First-principles data

Formula  Symmetry  System  Theory  Work function φ [eV]
Cu3SbSe4(100) surface  #121  11.5 Å slab  DFT (PBE)  4.95
Co  -  (111) slab, about 8 Å thick, with gold in place of the outermost cobalt  AM05  5.28